DFT results

A (100) surface slab of TaNb8 (≈10 Å thick, Nb → Cr substitution at the outermost Nb sites) was studied in r2SCAN meta-GGA (remark: doubtful), where its density of states N(E) averaged over approximately EF ± 0.2 eV equals 1.096 states/eV per atom.

Within r2SCAN meta-GGA, a gallium atom occupying a copper lattice site in tetragonal MnPtCu2 (I4/mmm, no. 139) (Ga doping level: 6.25%) is found to have a lattice parameter a of 3.750 angstrom, a cell parameter along the c axis of 7.568 angstrom, a ⟨d⟩ from the doped site to its 12 NNs of 2.682 angstrom and a ΔV_atom/V_atom of 0.493 %.

trigonal Zn3RuOs2F18 (P3, no. 143) was studied in SOGGA, where its magnetic moment per atom equals 0.25 μB per atom.

The (1 0 0) facet of orthorhombic Co3Si (Pmmn, no. 59) (slab thickness = 7.9 Å) was studied in HSE06 hybrid DFT (remark: doubtful: it includes the strain energy of another functional's geometry), where its surface energy σ equals 1.00 J m-2.

Within DFT-LDA, a (111) surface slab of ThPb3 (≈11 Å thick, Pb → Bi substitution at the outermost Pb sites) (remark: doubtful) is found to have a density of states N(E) averaged over approximately EF ± 0.2 eV of 0.739 states/eV per atom.

monoclinic Zr2CoS4 (Cm, no. 8) was studied in r2SCAN meta-GGA, where its density of states N(E) averaged over approximately EF ± 0.4 eV equals 0.290 states/eV per atom, its spin polarization ratio near the Fermi energy equals -72.35 % and its maximum spin magnetic moment on a single atom equals 1.293 Bohr magnetons.

orthorhombic Tl2Cu2GeTe4 (Fmm2, no. 42) was studied in HSE06 hybrid DFT, where its formation enthalpy equals -0.24 eV atom⁻¹.

Within HSE06 hybrid DFT, Fe substituting for Si in SiWO5 (C2/c) (1 in 4) is found to have a calculated largest gap near EF of 1.881 eV, a calculated E_gap (HOMO-LUMO) of 1.881 eV, a net spin magnetisation per cell of 4 Bohr magnetons and a maximum spin magnetic moment on a single atom of 3.240 Bohr magnetons.

Within DFT (PBEsol), tetragonal Cd2SnGeAs4 (I-42m, no. 121) is found to have a formation enthalpy of -0.03 eV atom⁻¹.

LaPtSbO6 (P312) was studied in r2SCAN meta-GGA (remark: doubtful), where its conduction-band effective mass equals 2.83 m₀.

Within r2SCAN meta-GGA, the (010) surface of Y3Ru2Ge4 (C2/m) (8.6 Å film) is found to have an average nearest-neighbor distance of 2.584 angstrom, an extent of the slab's atomic coordinates along the surface normal of 6.688 angstrom and a minimum interatomic distance of 2.344 angstrom.

SrAg2SnS2Se2 (C2) was studied in HSE06 hybrid DFT, where its lattice parameter a equals 10.63 angstrom, its cell parameter along the b axis equals 7.461 angstrom, its cell parameter along the c axis equals 7.038 angstrom, its volumetric mass density equals 5.145 g cm⁻³, its average nearest-neighbor distance equals 2.546 angstrom and its average nearest-neighbor distance around Sr (CN = 8) equals 3.332 angstrom.

Within HSE06 hybrid DFT, a (100) film of Fe2Co3Ni2 (about 8 Å thick (on the ordered crystal's own axes), with Cu for the outermost Fe) is found to have a calculated band-gap energy of 0.00 eV.

Within PBEsol+D3(BJ), the (1 0 0) facet of orthorhombic KH2N (P21212, no. 18) (slab thickness = 9.2 Å) (remark: doubtful: it includes the strain energy of another functional's geometry) is found to have a surface energy σ of 0.37 J m-2.

Within r2SCAN meta-GGA, the (1 0 0) facet of monoclinic Ca2BiF (P21/c, no. 14) (slab thickness = 8.8 Å) is found to have an electron affinity χ of 1.95 eV.

Within DFT (PBEsol), the (0001) facet of hexagonal PdCu3Ga3 (P63/m, no. 176) (slab thickness = 4.2 Å) is found to have a surface energy σ of 1.14 J m-2.